Simulation summary

According to RPBE, Ga4As3P (P-43m) (remark: doubtful: it includes the strain energy of another functional's geometry) has an energy of mixing from GaAs and GaP in the F-43m structure of 6.829 meV/atom.